{"formula": "Si2N2O", "case": "Si recoil, sinoite-type, c < b < a setting, N_3O_1 site, 200-atom supercell, 0 K, PKA direction ~3° from [100], 59° from a nearest-neighbour bond direction, impact parameter 1.5 Å to the N atom 0.9 Å ahead, one run with a 51.4 eV PKA", "xc": "r²SCAN molecular dynamics", "potential energy relative to the perfect crystal at 3.6 fs [eV]": 4.09, "potential energy relative to the perfect crystal at 4.82 fs [eV]": 5.50, "potential energy relative to the perfect crystal at 7.33 fs [eV]": 7.61, "potential energy relative to the perfect crystal at 11.23 fs [eV]": 11.40, "potential energy relative to the perfect crystal at 16.76 fs [eV]": 15.66, "potential energy relative to the perfect crystal at 24.16 fs [eV]": 21.81}
{"formula": "amorphous GaZnO_x (Ga/Zn = 2/1)", "case": "O atom (bonded to 2 Ga and 1 Zn; 1.97 Å from the defect) at interstitial H (charge -1; as a hydroxyl; nearest metals Ga at 2.4 Å, Ga at 2.5 Å, Ga at 2.6 Å, Ga at 2.8 Å and Zn at 3.0 Å)", "xc": "r2SCAN", "remark": "not checked against measurements; a learned potential made the glass; metals trap two of the electrons; includes a lasting rearrangement of the glass; without the cell's charged background, about 0.2 eV higher per unit of positive charge; with the core hole its sign may differ", "ΔEB(O 1s, initial state) with respect to the pristine-film O average [eV]": 0.01, "O 1s binding energy shift without final-state effects, relative to the same atom in the absence of the defect [eV]": 0.17}
{"formula": "ZnSe (F-43m) with In on 6.25% of the Zn sites (1.4×10²¹ cm⁻³)", "case": "periodic array of neutral dopants, at the undoped r2SCAN lattice, no spin-orbit coupling", "xc": "LAK on r²SCAN geometries", "remark": "not checked against measurements; its carriers are neither clearly free nor bound", "total magnetization per dopant atom [μB]": 0.95, "local magnetic moment of In [μB]": 0.26, "magnetic moment on the nearest neighbors of In [μB]": 0.37}
{"formula": "monoclinic HfO2", "sg": "P21/c", "case": "Y on Hf's site next to interstitial H, net spin 0 μB at charge 0 and 1 μB at charge -1", "xc": "HISS", "remark": "one charge is never the lowest (negative U)", "offset ΔQ of the potential energy curve minima for charge states 0 and -1 [amu^½ Å]": 2.48, "largest atom displacement on changing charge state, 0/-1 [Å]": 0.20}
{"formula": "a-In–Ga–Zn–O with cation ratio In:Ga:Zn = 2:1:2", "case": "O atom (neighbours Zn at 1.95 Å (which has 5 O), In at 2.04 Å (5 O), In at 2.10 Å (4 O); 2.86 Å from the defect) at an O vacancy holding one H (charge 0; as H on metal; the missing O was bonded to 2 In and 1 Zn; nearest metals Zn at 1.8 Å, In at 2.2 Å, In at 2.3 Å, Zn at 2.9 Å and Ga at 3.5 Å)", "xc": "r2SCAN", "remark": "not checked against measurements; a learned potential made the glass; it may ionize in a larger cell; this form is never the stable one in HSE06", "isotropic ¹⁷O hyperfine constant a_iso [MHz]": -65.8, "¹⁷O hyperfine principal value (smallest in magnitude) [MHz]": -51.0, "intermediate-magnitude principal value of the ¹⁷O hyperfine tensor [MHz]": -51.2, "largest-magnitude principal component of the oxygen-17 hyperfine interaction [MHz]": -95.1}
{"formula": "low-cristobalite SiO2 (101) facet terminated by single silanols at 4.9/nm²", "case": "C atom (in CH3F4W; bonded to 3 H and W) of the adsorbed product of the step O-WF5* + AlMe3 → O-WMeF4* + AlMe2F (earlier: WF6 binds at O-H and loses F as HF), 0.61 nm⁻² coverage", "xc": "HSE06 ΔSCF on r²SCAN+rVV10 geometries", "remark": "its lab check passed, but had no case like this; the product may have lower forms", "C 1s binding energy (referenced to the vacuum level of the adsorbate-free surface, calibrated to one measured line) [eV]": 290.01}
{"formula": "OH/H-terminated Ge(100)-(2×1) (one of each per dimer, all OH on the same side of the dimer row)", "case": "Hf atom (in C8H25HfN4; bonded to 4 N, and to 2 O of the surface) of reacted Hf(NMe2)4 (turned into C8H26HfN4O (with H2O from the slab, on Ge and O)), 0.78 nm⁻² coverage", "xc": "r²SCAN ΔSCF on r²SCAN+rVV10 geometries", "remark": "its lab check passed, but had no case like this; its calibration, in a metal, may not carry over; other products may be lower; less sure for a transition metal in a compound", "Hf 4f7/2 binding energy (referenced to the vacuum level of the adsorbate-free surface, calibrated to one measured line) [eV]": 19.97}
{"formula": "amorphous InGaO_x (In/Ga = 1/5)", "case": "H atom (of a hydroxyl; nearest O at 0.989 and 1.79 Å; its O has Ga at 1.86 Å (which has 4 O), In at 2.32 Å (4 O)) at interstitial H (charge -1; as a hydroxyl; nearest metals Ga at 2.4 Å, In at 2.6 Å, Ga at 2.7 Å, Ga at 2.9 Å and Ga at 2.9 Å)", "xc": "HSE06 on r²SCAN geometries", "remark": "such values missed their lab check, which had only other elements; a learned potential made the glass; metals trap two of the electrons, and in HSE06 such forms are almost never as stable as charge +1", "²H NMR quadrupolar coupling parameter C_Q [MHz]": 0.221, "electric field gradient asymmetry parameter": 0.13}
{"formula": "amorphous InGaO_x (In/Ga = 1/1)", "case": "O atom (neighbours Ga at 1.91 Å (which has 5 O), In at 2.09 Å (6 O), In at 2.11 Å (5 O)), defect-free, melt-quenched sample 5, broadened by 1 eV, energy scale aligned to the experimental peak of ZnO", "xc": "r²SCAN with a full core hole", "remark": "not checked against measurements; a learned potential made the glass", "X-ray absorption cross-section σ at O K-edge peak 1 of 2 [Mb]": 1.09, "O K-edge XANES peak height (absolute cross section, 2nd of 2 peaks) [Mb]": 0.91}
{"formula": "InGaZnO4", "sg": "P2/m, #10", "case": "complex formed by an indium vacancy and a substitutional magnesium impurity at the zinc site, cation-ordered structure, In site coordinated by 6 O, average distance 2.19 Å, total magnetic moment 1 μB for q = 0 and 2 μB for q = -1, metastable configuration for q = 0", "xc": "DD-r²SCAN", "remark": "the same atoms are lower as another defect; may be a broken-symmetry spin state; the pair isn't bound at some charges; such values missed their lab check", "vertical emission energy for recombination of a conduction band electron with the defect in charge state 0 [eV]": 2.31, "vertical photoionisation energy for hole release from charge state 0 [eV]": 1.77}
{"formula": "pristine Al(111)", "case": "ordered monolayer of the phosphonic acid C4H11O3P (R-PO(OH)2 → RPO3H* + ½ H2, R = butyl), surface density 4.15 molecules per nm², 2 in each cell", "xc": "BEEF-vdW on rev-vdW-DF2 geometries", "remark": "this kind of calculation missed its lab check; such changes were mostly too negative; a thicker slab binds a little more weakly", "change in work function after coating (Δφ) [eV]": -1.69}
{"formula": "a regular Si-Si bond with added F near the interface of SiO2 on relaxed Si0.25Ge0.75(001)", "case": "0.7 Å into the Si0.25Ge0.75 from interface 2", "xc": "HSE06", "remark": "one site in one model; not checked against measurements", "binding energy of F relative to an interstitial F 8.6 Å into the Si0.25Ge0.75, EF at the VBM of Si0.25Ge0.75 (positive = bound) [eV]": 1.40}
{"formula": "slab of hexagonal wurtzite Zn0.67Mg0.33O(0001) in contact on both sides with the (0001) surface of short-circuited ruthenium electrodes", "case": "thickness: 8 cation planes, alloy ordering: zigzag chains of the minority cation, electrodes: hcp Ru strained to the film, model: abrupt, single-domain", "xc": "r²SCAN+rVV10", "remark": "not checked against measurements; a band edge is near the Fermi level in r2SCAN+rVV10, so carriers may spill into the film", "zero-field Pz of the mid-film structure (layered hexagonal reference) [μC/cm²]": 85.4, "displacement field D in the middle of the film [μC/cm²]": 87.5}
{"formula": "Cu–CF3C(O)CC(CF3)O bond scission in Cu(CF3C(O)CC(CF3)O)* on the Al/Cu-terminated (101) surface of θ-CuAl2, giving Cu* + CF3C(O)CC(CF3)O*", "xc": "harmonic transition-state theory on rev-vdW-DF2", "remark": "this method missed its lab check on barriers; an earlier saddle may be higher", "log10 of the rate constant of the forward reaction in s⁻¹ at 200 °C": 8.6, "log10 of the rate constant of the forward reaction in s⁻¹ at 300 °C": 9.3, "log10 of the rate constant of the forward reaction in s⁻¹ at 400 °C": 9.7, "300 °C reverse rate constant per site at unit coverages, log10(k/s⁻¹)": 7.7}
{"formula": "ZnO", "case": "complex formed by an oxygen vacancy and a substitutional magnesium impurity at the zinc site, N↑ − N↓ equivalent to 0 μB at q = +2 and 1 μB at q = +1", "xc": "HISS", "remark": "one charge is never the lowest (negative U); the pair isn't bound at some charges; such values missed their lab check", "vertical absorption energy for exciting an electron from the defect at charge +1 to the conduction band [eV]": 2.22, "vertical photoluminescence energy for hole capture at charge +1 [eV]": 1.24}
{"formula": "near-interface V_As at the cation-terminated In0.5Ga0.5As(001)/Al2O3 interface", "case": "at 4.9 Å into In0.5Ga0.5As off interface 1, the cation-terminated In0.5Ga0.5As (001) upper face bordering Al2O3, with bonds to 2 Ga and 2 In", "xc": "TASK", "remark": "one site in one model; one charge is only metastable; the defect moves or rebonds away from this site; includes a wider rearrangement of the stack; the same calculation in HSE06 missed its lab check", "Fermi level position above the In0.5Ga0.5As VBM where the stable charge state changes between -2 and -3 [eV]": 0.97}
{"formula": "In–P bond cleavage in In(OH)2(H2O)-PH2 (a cluster model of InP) by HBr in aqueous solution", "case": "with 3 extra waters treated explicitly, 1 mol L⁻¹ preassembled etchant, metal first coordinates the incoming group", "xc": "PBE0-D3(BJ)/SMD//B3LYP-D4", "remark": "this method missed its lab check; in ωB97M-V/SMD it lies below a neighboring minimum, so is no barrier from that side; includes the metal's uptake of water; the metal may hold too few waters", "ΔG(TS3, In–P cleavage) vs. separated reactants at 25 °C [kJ/mol]": -20.2}
{"formula": "TaAs", "sg": "I4_1md, #109", "case": "substrate-free layer, 4.1 nm thick, parallel to the (001) plane, thickness: 28 atomic layers, termination: asymmetric (Ta on top), temperature: 300 K, transport axis: in-plane <100> with the higher conductance", "xc": "RPBE on rescaled r²SCAN geometries", "remark": "not checked against measurements; the relaxation wasn't fully converged", "Sharvin conductance per width GSh/W at a Fermi-level offset of -0.2 eV [G₀/nm]": 14.2, "Sharvin conductance per width GSh/W at a Fermi-level offset of -0.1 eV [G₀/nm]": 12.3, "Sharvin conductance per width GSh/W at a Fermi-level offset of +0.1 eV [G₀/nm]": 6.40, "Sharvin conductance per width GSh/W at a Fermi-level offset of +0.2 eV [G₀/nm]": 7.02}
{"formula": "SiH2I2* dissociation into SiH2I* and I* on Si-terminated NiSi2(111) with 8.7 preadsorbed Cl atoms per nm²", "case": "simulation cell of 1.15 nm² in the surface plane", "xc": "optB88-vdW//rev-vdW-DF2", "remark": "the same calculation in rev-vdW-DF2 missed its lab check on clean surfaces' barriers; the barrier may be too high, as the path starts above the reactants' lowest state; the surface itself rearranges; the layer rearranges into a higher form than its reference, and a lower one may exist; it binds differently on the clean surface", "transition-state destabilisation relative to the clean surface, both energies referenced to the gas (positive = less stable) [eV]": 2.39}
{"formula": "unsupported 6-cation-layer (010) slab cleaved from ferroelectric o-HfO2 (Pca21)", "case": "polar axis c, 2×1 cell, bare, doped with 2 Al for Hf and 1 O vacancy per 53 Å² cell, dopants in the outermost cation layer at the face with the higher vacuum level before doping", "xc": "r²SCAN+rVV10", "remark": "not checked against measurements", "dissolution energy of α-Al₂O₃ in the host, with monoclinic HfO2 expelled [eV per Al]": 0.147, "doping-induced change in the work function difference between faces (initially higher vacuum-level face minus initially lower) [eV]": -0.27}
{"formula": "bare TiN(100)", "case": "surface Ti atom (bonded to 5 N, and to C of the adsorbate; 0.1 Å above the adsorbate-free surface's top heavy atom; one of 2 alike) beside intact adsorbed C2H2, coverage 0.86 per nm²", "xc": "r²SCAN on r²SCAN+rVV10 geometries", "Q_Bader of Ti (ground state) [e]": 1.91, "final-state partial charge on Ti from Bader analysis, including the charge of the core hole [e]": 1.53}
{"formula": "a free-standing (112) film of 7 cation layers cut from tetragonal (P42/nmc) Hf0.5Zr0.5O2", "case": "indexed on a 3.6 × 3.6 × 5.2 Å cell, Hf and Zr in alternate planes, bare", "xc": "r²SCAN+rVV10", "remark": "not checked against measurements; it may have no barrier to the lower form; only metastable", "effective CN in cation plane 1, counted from the surface of higher vacuum energy": 5.2, "effective CN in cation plane 2, counted from the surface of higher vacuum energy": 5.8, "effective CN in cation plane 3, counted from the surface of higher vacuum energy": 6.6, "effective CN in cation plane 4, counted from the surface of higher vacuum energy": 6.2, "effective CN in cation plane 5, counted from the surface of higher vacuum energy": 6.6, "effective CN in cation plane 6, counted from the surface of higher vacuum energy": 5.8}
{"formula": "Ru/ML-WSe2 (single adatom) at 3% biaxial tension", "xc": "transition-state theory on r²SCAN+rVV10", "remark": "this method missed its lab check on barriers", "rate constant k_hop(25 °C) per path, easiest direction [s⁻¹]": 2.1e-05, "rate constant k_hop(100 °C) per path, easiest direction [s⁻¹]": 0.069, "rate constant k_hop(250 °C) per path, easiest direction [s⁻¹]": 730, "rate constant k_hop(400 °C) per path, easiest direction [s⁻¹]": 120000}
{"formula": "wurtzite GaN", "sg": "P63mc", "case": "Be on Ga's site next to a vacancy of Ga, net spin 2 μB at charge -2 and 1 μB at charge -3", "xc": "HISS", "remark": "the pair isn't bound at some charges; such values missed their lab check", "ΔE_rel at q = -2, initial geometry q = -3 [eV]": 0.70, "Huang–Rhys factor on the q = -2 potential energy surface, starting from the q = -3 structure": 16, "1D effective phonon energy ħΩ, charge -2, -2/-3 CCD [meV]": 39, "ΔE_rel at q = -3, initial geometry q = -2 [eV]": 0.74, "Huang–Rhys factor on the q = -3 potential energy surface, starting from the q = -2 structure": 16, "1D effective phonon energy ħΩ, charge -3, -2/-3 CCD [meV]": 42}